Calculated properties

- CaIr2B2, (010) film, about 9 Å thick, with Gd for the outermost Ca: r²SCAN WF 4.60 eV
- Fe4PtNi, (110) film, about 8 Å thick (on the ordered crystal's own axes), with Co for the outermost Fe: HSE06 WF 4.43 eV
- hexagonal La₆AlTe₂(10-10) surface (P-62m, hexagonal), 7.5 Å film: GGA-PBEsol WF 2.95 eV
- rhombohedral Ni₃Si₄(11-20) surface (R-3m, rhombohedral), 3.6 Å film: GGA-PBEsol WF 4.84 eV
- trigonal MoRhCo₂(11-20) surface (P3m1, trigonal), 5.3 Å film: r²SCAN WF 4.42 eV
- cubic Y₂RuNi(110) surface (Fm-3m, cubic), 9.5 Å film: vdW-DF3-opt2 WF 3.69 eV
- Hf₂VS₄Te₂, P substituting for S (next to 1 Hf and 2 V) in a sheet, 1 in 12: GGA-PBEsol WF 5.23 eV
- tetragonal Ba₅Sr₄Mg(101) surface (P4/mmm, tetragonal), 12.9 Å film: r²SCAN WF 2.38 eV
- trigonal Ba₂PdSn₆(10-10) surface (P-3m1, trigonal), 17.8 Å film: HSE12s WF 2.99 eV
- tetragonal Sc₂Au₃Ag(110) surface (P4mm, tetragonal), 7.4 Å film: r2SCAN+SOC WF 4.15 eV
- Ti₂Pt, (100) thin film, about 8 Å thick, with Ag for the outermost Pt: GGA-PBEsol WF 3.73 eV
- tetragonal Ag₇Cu₃(110) surface (P4/mmm, tetragonal), 8.1 Å film: r2SCAN+rVV10 WF 4.31 eV
- CaAgGe2, (010) film, about 8 Å thick (on the ordered crystal's own axes), with Cu for the outermost Ag: HISS WF 4.11 eV
- La2PtPd (R-3m), (11-20) surface, 4.2 Å film: r2SCAN+SOC WF 3.20 eV
- GaO, (110) thin film, about 9 Å thick: HSE03 WF 5.19 eV
- InSn2Te4 (I-42d), (110) surface, 11.1 Å film: WC WF 4.41 eV
- rhombohedral AlSnS₂(11-20) surface (R-3m, rhombohedral), 8.6 Å film: r²SCAN WF 5.38 eV
- orthorhombic Ca₂AgN(001) surface (Cmcm, orthorhombic), 14.6 Å film: MS0 (remark: doubtful) WF 2.83 eV
- monoclinic La₃Ni₄Ga₂(010) surface (C2/m, monoclinic), 4.2 Å film: LDA WF 3.01 eV
- hexagonal Sc₆Zr₂Ag(10-10) surface (P-62m, hexagonal), 21.8 Å film: r²SCAN WF 3.63 eV
- monoclinic Ba₄Sr₃Ca₂(110) surface (C2/m, monoclinic), 12.5 Å film: vdW-DF3-opt2 WF 2.68 eV
- Rh2Ga2Ge (P-3m1), (10-10) surface, 10.7 Å film: AM05 WF 4.32 eV
- AlP₃, (10-11) thin film, about 10 Å thick, with Ge for the outermost Al: BEEF-vdW WF 4.63 eV
- tetragonal Mn₂Zr₂CGe₂(100) surface (I4/mmm, tetragonal), 5.7 Å film: GGA-PBEsol WF 4.04 eV